Computed values

formula, system, theory, remark, result
Ta segregant at the N-terminated Rh(111)/TiN(111) coincidence interface, "area per solute 1.00 nm², supercell with 16:13 surface cells, rotation angle 13.9°, in-plane strains in TiN of -0.4% and -0.4%", r²SCAN, "not checked against measurements; an idealized interface, with no sites tried inside the TiN; the host has moments that may be an artifact", free-surface segregation energy from a substitutional site in bulk Rh (negative if bound) (solute on the Rh fracture surface) -0.33 eV
Ge solute at the fcc Rh Σ5 (001) twist grain boundary, solute coverage of one atom per 0.72 nm², r²SCAN, not checked against measurements, free-surface segregation energy from a substitutional site in bulk Rh (negative if bound) (solute at its most stable site on either fracture surface) -1.22 eV